* AsRh<sub>6</sub>Si<sub>3</sub>Sr (P-6m2, No. 187): r2SCAN meta-GGA unscreened plasma energy of free electrons 3.34 eV, lowest plasmon 18.58 eV, sunlight absorbed by an opaque piece 47 %, daylight through a 10 nm film 21 %, width of hyperbolic range 0.00 eV, mean interband ε2 from 800 to 2500 nm 27